Calculated properties

At the r2SCAN level, Si3Ge (P-4m2) with B on 1.56% of the Ge sites (1.9×10²⁰ cm⁻³) (ordered alloy, periodic array of neutral dopants, at the undoped r2SCAN lattice) (remark: the same calculation in HSE06 missed its lab check) shows a rigid-band optical mass change on switching on spin-orbit coupling (undoped host at the same hole concentration) of 13 %.